{"formula": "amorphous SiO2 film surface with an areal OH density of 4.1/nm²", "case": "MoCl5 adsorbed on a full inhibitor layer of (3-aminopropyl)triethoxysilane (bound by APTES + H* → SiC7H18NO2* + C2H6O; 1.4 per nm²), slab cell with a surface area of 1.45 nm²", "xc": "HSE06-D3(BJ)//r2SCAN+rVV10", "remark": "not checked against measurements; one patch of a glass that a learned potential made; the slab has a lower form", "molecular adsorption energy (negative if bound) [eV]": -0.81}
{"formula": "Mg2Ir5GaB2", "sg": "P4/mbm", "case": "r2SCAN-relaxed structure", "xc": "r2SCAN + Boltzmann transport with a constant mean free path", "remark": "not checked against measurements", "transverse orbital magnetoresistance Δρ/ρ (averaged over three axes, with field times mean free path at 100 T nm) [%]": 3.9, "transverse orbital magnetoresistance Δρ/ρ (averaged over three axes, with field times mean free path at 1000 T nm) [%]": 84, "longitudinal orbital magnetoresistance Δρ/ρ (averaged over three axes, with field times mean free path at 100 T nm) [%]": 2.1, "longitudinal orbital magnetoresistance Δρ/ρ (averaged over three axes, with field times mean free path at 1000 T nm) [%]": 41}
{"formula": "dissociation of adsorbed HCl into adsorbed Cl and H on Si-terminated NbSi2(10-12)", "xc": "harmonic transition-state theory on rev-vdW-DF2", "remark": "this method missed its lab check on barriers; the saddle has no imaginary mode on a rigid slab; the saddle is mainly another motion than the bond's breaking", "log10 of the forward rate constant in s⁻¹ (200 °C)": 11.4, "log10 of the forward rate constant in s⁻¹ (300 °C)": 11.4, "log10 of the forward rate constant in s⁻¹ (400 °C)": 11.5, "log10 of the backward rate constant in s⁻¹ (300 °C, per site at unit coverages)": -1.4, "log10 of the reaction probability per collision from the gas (300 °C)": -0.7}
{"formula": "Rh", "sg": "Fm-3m", "case": "phosphorus on the rhodium sublattice at the γus configuration for (111) slip by 1/6[11-2]", "xc": "r2SCAN", "remark": "not checked against measurements", "segregation energy (on the site nearest the fault plane, negative if bound) [eV]": -0.290, "change in the fault energy per 1% of sites (estimated for a dilute random solution) [mJ/m²]": -21.4}
{"formula": "calcium–thallium neutral-atom pair in isolation", "case": "lowest-lying state found, unrestricted orbitals", "xc": "scalar-relativistic MP2", "remark": "unlike r2SCAN's", "net number of unpaired spins (0.5 Å apart)": 1}
{"formula": "monoclinic ZrO2", "sg": "P21/c", "case": "Cl on O's site next to interstitial O, in its lowest form at each charge", "xc": "r2SCAN", "remark": "not checked against measurements", "relaxation volume (charge +1, Fermi level at the valence band top) [Å³]": 4.6, "relaxation volume (charge +1, Fermi level at the conduction band bottom) [Å³]": 4.7, "slope of the formation energy with tensile biaxial strain in the (001) plane (charge +1, Fermi level at the valence band top) [meV/%]": -229, "slope of the formation energy with tensile strain under uniaxial stress along [100] (charge +1, Fermi level at the valence band top) [meV/%]": 19}
{"formula": "Si(100)-(2×1), with one H on each dimer atom", "case": "GeH4 adsorbed, 1.18 nm² cell, gas at 10 Pa", "xc": "transition-state theory on HSE06-D3(BJ)//r2SCAN+rVV10", "remark": "not checked against measurements", "log10 of the equilibrium fractional coverage by the intact molecule, ignoring reactions (250 °C)": -7.9}
{"formula": "amorphous In-Zn mixed oxide with a molar In-to-Zn ratio of 1:3", "case": "Zn atom (bonded to 4 O; 2.30 Å from the defect) at interstitial H (charge -1; as a hydroxyl; nearest metals Zn at 2.3 Å, Zn at 2.3 Å, Zn at 2.4 Å, Zn at 2.5 Å and Zn at 2.7 Å)", "xc": "r2SCAN", "remark": "such values missed their lab check; a learned potential made the glass; it may ionize in a larger cell; metals trap two of the electrons, and in HSE06 such forms are almost never as stable as charge +1; includes a lasting rearrangement of the glass", "quadrupole coupling C_Q of ⁶⁷Zn [MHz]": 26.3, "field-gradient asymmetry η": 0.73}
{"formula": "gaseous Fe(CO)3(NMe3)⁺", "case": "quartet, cation of: tricarbonyl(trimethylamine)iron", "xc": "ωB97X-D3(BJ)", "remark": "a ground state's spin is unsure", "Hirshfeld charge on the Fe atom [e]": 0.15, "Hirshfeld charge on each carbonyl ligand [e]": 0.15, "Hirshfeld charge on the trimethylamine ligand [e]": 0.39, "Hirshfeld spin population on the Fe atom": 2.75, "Hirshfeld spin population on each carbonyl ligand": 0.05, "Hirshfeld spin population on the trimethylamine ligand": 0.09}
{"formula": "amorphous In-Ga-Zn-O (In:Ga:Zn = 1:4:1)", "case": "Ga atom (bonded to 5 O; 2.39 Å from the defect) at an O vacancy holding one H (charge -1; as H on metal; the missing O was bonded to 3 Ga; nearest metals Ga at 1.8 Å, Ga at 2.2 Å, Ga at 2.4 Å, Ga at 2.8 Å and Zn at 3.2 Å)", "xc": "HSE06 on r2SCAN geometries", "remark": "such values missed their lab check; a learned potential made the glass; it may ionize in a larger cell; metals trap two of the electrons, and in HSE06 such forms are almost never as stable as charge +1", "quadrupole coupling C_Q of ⁷¹Ga [MHz]": 20.3}
{"formula": "amorphous Al2O3 film surface with an areal OH density of 7.2/nm²", "case": "reaction O-H* + RuCpEt(CO)2 → O-RuEt(CO)2* + CpH (RuCpEt(CO)2 = dicarbonyl(cyclopentadienyl)(ethyl)ruthenium), 1.11 nm² surface unit cell, gas-phase pressure of 10 Pa", "xc": "transition-state theory on optB88-vdW//r2SCAN+rVV10", "remark": "r2SCAN+rVV10 missed its lab check on sticking probabilities; a higher saddle may lie on the way; includes a surface proton's move; one patch of a glass that a learned potential made; the slab has a lower form", "Arrhenius activation energy of the reaction from the adsorbed state (250 °C) [eV]": 1.03, "log10 of the rate constant of the reaction from the adsorbed state in s⁻¹ (250 °C)": 2.8}
{"formula": "CH2 on an amorphous HfO2 film surface with [OH] = 6.7 nm⁻²", "case": "coverage 0.84 per nm², reacted: CH3 (with H from the surface, on O)", "xc": "r2SCAN+rVV10", "remark": "not checked against measurements; one small patch, and a learned potential made the glass; other products may be lower", "reactive adsorption energy from the gas (negative if exothermic) [eV]": -3.84}
{"formula": "gaseous tetraethoxygermane (Ge(OEt)4)", "case": "O atom (bonded to C and Ge; one of 4 alike), gas phase, single molecule", "xc": "PBEsol ΔSCF on r2SCAN+rVV10 geometries", "core-level O 1s binding energy (from the vacuum level, calibrated to one measured line) [eV]": 537.48, "core-level O 1s binding-energy shift (relative to O bonded to 2 H in gaseous H2O) [eV]": -2.42}
{"formula": "TiSi", "sg": "Pnma", "case": "C_i center, preferred site, C from CH4 with H2 evolution", "xc": "r2SCAN+rVV10 on rescaled r2SCAN geometries", "remark": "not checked against measurements", "solution energy (without zero-point energy) [eV]": 2.88, "solution energy (with zero-point energy from r2SCAN) [eV]": 2.32}
{"formula": "reaction [In(OH)3–OSi(OH)3]⁻(aq) + H3PO4(aq) (In–O cleavage, In silicate cluster model)", "case": "plus 3 explicit H2O, etchant conc. 1 M, route beginning with attachment of the incoming group to the metal", "xc": "r2SCAN-D4/SMD//B3LYP-D4", "remark": "this method missed its lab check; no saddle was found, so a constrained structure stands in for it; includes the metal's uptake of water; the metal may hold too few waters; forms with a further bridge, which can be much lower, were left out", "Gibbs energy of the first transition state relative to the separated reactants (In-O forms, 25 °C) [kJ/mol]": -45.8}
{"formula": "cleavage of adsorbed cyclo[CH(SiCl2)CHCHCHCH] into adsorbed cyclopentadienyl and adsorbed SiCl2 on the Si-terminated Mo3Si(110) surface", "xc": "harmonic transition-state theory on r2SCAN+rVV10//rev-vdW-DF2", "remark": "the same calculation in rev-vdW-DF2 missed its lab check on barriers; the barrier may be far too high, as the path may not begin at the reactant's lowest pose", "log10 of the forward rate constant in s⁻¹ (200 °C)": 2.0, "log10 of the forward rate constant in s⁻¹ (300 °C)": 4.2, "log10 of the forward rate constant in s⁻¹ (400 °C)": 5.8, "log10 of the backward rate constant in s⁻¹ (300 °C, per site at unit coverages)": 7.2}